Simulation summary

Task: estimate the hybrid DFT (HSE06) result for the (10-1) face of double perovskite lanthanum zinc titanate (terminated by O over O and O, from the bulk band edges).
Answer: ionization potential 6.60 eV

Q: What does r2SCAN+rVV10 give for the (10-1) face of monoclinic Pd(NO3)2 (palladous nitrate) (P21/c) (terminated by a half layer of O over N, O, a half layer of O, a half layer of O, Pd, N, O, a half layer of O and 2 O, from the bulk band edges)?
A: The ionization potential is 7.10 eV.

Q: What does hybrid DFT (HSE06) give for the (11-23) face of rhombohedral Sr2Zr7O16 (R-3) (terminated by 2 O over 3 O, from the bulk band edges)?
A: The ionization potential is 7.33 eV.

Task: estimate the hybrid DFT (HSE06) result for the (30-1) face of monoclinic ZnBeSe2 (Cm) (terminated by Se over Zn2Be2Se3, from the bulk band edges).
Answer: ionization potential 6.25 eV

Task: estimate the r2SCAN+rVV10 result for the (001) surface of Mg2AuGaSe4 (I-42m) (ending in half a plane of Mg over 2 Se, from the bulk band edges).
Answer: ionization potential 6.55 eV

Q: What does DFT (r2SCAN) give for the (112) surface of Ti2Pt2GaBi (I-42d) (ending in Ti over Ti and Pt, from the bulk band edges)?
A: The ionization potential is 3.89 eV.

Q: What does r2SCAN+U give for the (010) surface of HfV2O6 (C2/m) (ending in HfV2O6 over HfV2O6, from the bulk band edges)?
A: The ionization potential is 5.66 eV.

Q: What does hybrid DFT (HSE06) give for the (10-11) face of skutterudite Co2Ge3S3 (terminated by Ge2S2 over GeS2, from the bulk band edges)?
A: The ionization potential is 5.05 eV.

Q: What does hybrid DFT (HSE06) give for the (01-12) face of rhombohedral Sr3NiPtO6 (R-3c) (terminated by O over SrNi, from the bulk band edges)?
A: The ionization potential is 5.67 eV.

Task: estimate the DFT (r2SCAN) result for the (0001) face of rhombohedral K2PbCr2O8 (R-3m) (terminated by K over 3 O, from the bulk band edges).
Answer: ionization potential 4.90 eV

Task: estimate the DFT (r2SCAN) result for the (001) face of monoclinic indium orthovanadate (C2/m) (terminated by O over V, from the bulk band edges).
Answer: ionization potential 8.49 eV

Q: What does r2SCAN+rVV10 give for the (01-1) face of triclinic C12H12Br2N2Zn (P-1) (terminated by H (out of CH3) over CH (out of ZnCH2), a half layer of C, N, 2 H (out of 3 H) and CH, from the bulk band edges)?
A: The ionization potential is 6.28 eV.

Q: What does r2SCAN+rVV10 give for the (101) face of monoclinic Mg2CdTe3 (Cc) (terminated by Mg2CdTe3 over Mg2CdTe3, from the bulk band edges)?
A: The ionization potential is 5.95 eV.

Q: What does r2SCAN+U give for the (10-14) face of rhombohedral MnHfO3 (R-3) (terminated by O over 2 O, from the bulk band edges)?
A: The ionization potential is 6.11 eV.

Task: estimate the r2SCAN+U result for the (21-34) face of rhombohedral La3MoO6 (R-3) (terminated by LaO over LaO and O, from the bulk band edges).
Answer: ionization potential 3.27 eV

Q: What does hybrid DFT (HSE06) give for the (01-12) face of rhombohedral CrMoF6 (R-3) (terminated by F over 2 F, from the bulk band edges)?
A: The ionization potential is 7.79 eV.

Q: What does hybrid DFT (HSE06) give for the (10-11) surface of Ba3SrBiO6 (R-3) (ending in half a plane of Bi over O and BaO, from the bulk band edges)?
A: The ionization potential is 3.30 eV.

Task: estimate the r2SCAN+U result for the (001) face of monoclinic SrAg2MnV2O8 (C2/c) (terminated by a half layer of SrO2 over V, from the bulk band edges).
Answer: ionization potential 4.67 eV

Q: What does r2SCAN+rVV10 give for the (010) face of orthorhombic Rb3Cu2Cl7 (Ccce) (terminated by Cl over Rb, from the bulk band edges)?
A: The ionization potential is 5.02 eV.

Task: estimate the r2SCAN+U result for the (12-1) face of monoclinic Y3VO5(OH)3 (P21/m) (terminated by H (out of O3H2) over OH, O3H (out of O3H2) and VO, from the bulk band edges).
Answer: ionization potential 4.00 eV

Q: What does hybrid DFT (HSE06) give for the (100) surface of NiFeO(PO4) (Pnma) (ending in O over FeO2P, from the bulk band edges)?
A: The ionization potential is 9.21 eV.

Task: estimate the r2SCAN+rVV10 result for the (001) face of triclinic C6H5K2NaO7 (dipotassium sodium citrate) (P-1) (terminated by H over O, from the bulk band edges).
Answer: ionization potential 5.47 eV

Task: estimate the DFT (r2SCAN) result for the (10-1) face of monoclinic YSc3O6 (P21/m) (terminated by 2 O over Y, from the bulk band edges).
Answer: ionization potential 5.24 eV

Task: estimate the r2SCAN+rVV10 result for the (112) surface of CaBiS2F (P4/nmm) (ending in CaS over Bi, from the bulk band edges).
Answer: ionization potential 4.74 eV